Pt₃Zn₅ (Cmmm, #65) by r²SCAN → DOS at E_F with SOC 0.22 per eV per atom, cohesive energy with SOC 3.34 eV/atom
Tl3MnAl2Te6 (C2/m) by r2SCAN+rVV10 → DOS at E_F with SOC 0.29 per eV per atom